Simulation summary

Formula, Symmetry, System, Method, Remark, Average distance from the dopant site to its 8 nearest neighbors [Å]
Pb₃ZrTi₂O₉, Pmm2, "Ag_Pb (site 2 of 2), 1 in 6", GGA-PBEsol, doubtful: the result may have an error that comes from the set-up or the analysis, 2.604